Task: estimate the r²SCAN result for a neutral vacancy on the Ag sublattice in Ga7Ag (Fm-3m) (simulation box of 32 atoms).
Answer: N(E) within ~0.4 eV of E_F 0.366 states/eV per atom

Task: estimate the PBEsol result for Sn4YLa3 (Cm).
Answer: E_f -0.83 eV per atom

Q: What does PBEsol give for the CuCo6(001) surface (C2/m) (14.7 Å thin film)?
A: The N(E) within ~0.2 eV of E_F is 1.032 states/eV per atom, the near-E_F spin polarization is -68.62 % and the maximum local spin moment is 1.829 μB.

Q: What does MS-B86bl give for a Cd-for-Ge substitution in NiPdGe (P4/nmm) (1/8 substitution)?
A: The N(E) within ~0.4 eV of E_F is 0.273 states/eV per atom.

Task: estimate the HISS result for the MnNaRb2F6(100) surface (I4/mmm) (11.7 Å thin film).
Answer: ionization potential (IP) 8.13 eV

Task: estimate the WC result for the (100) surface of AuAg4Al (Cmmm) (7.8 Å film).
Answer: work function Φ 4.31 eV

Task: estimate the PBEsol result for Al3Rh8Mg4Si (Pm-3m).
Answer: Hill-averaged shear modulus G_H 97.87 GPa, Young's modulus (Voigt–Reuss–Hill average) 248.2 GPa, largest normal-mode wavenumber at the simulation cell's Brillouin-zone center 387.6 1/cm, Poisson's ratio (Hill) 0.268, longitudinal sound speed in the polycrystalline material 6.253 km s⁻¹ and polycrystalline transverse sound velocity 3.519 km s⁻¹

Q: What does r2SCAN+rVV10+SOC give for SrPt3P (C2/m)?
A: The N(E) within ~0.4 eV of E_F is 0.396 states/eV per atom.

Task: estimate the r²SCAN result for Pt substituting for Au in Cs5AuO2Se (P4/mmm) (1 in 4).
Answer: lattice parameter a 5.895 Å, lattice parameter c 9.684 Å, ⟨d_NN⟩ (dopant site, 2-fold coordination) 1.936 Å and relative change in mean atomic volume -0.301 %

Task: estimate the r²SCAN result for the (11-20) surface of FeCo2Ni2 (R3m) (4.9 Å film).
Answer: N(E) within ~0.2 eV of E_F 0.766 states/eV per atom, near-E_F spin polarization -62.21 % and maximum local spin moment 3.252 μB

Q: What does HSE06 give for Zn substituting for Pt (11-fold site) in Pt2Si (P31m) (1 in 18)?
A: The substitutional energy is 0.47 eV.

Task: estimate the PBEsol result for a Mn-for-Zn substitution (site 1 of 2) in Zn3Cd2O5 (R-3m) (1/12 substitution).
Answer: substitutional energy 0.04 eV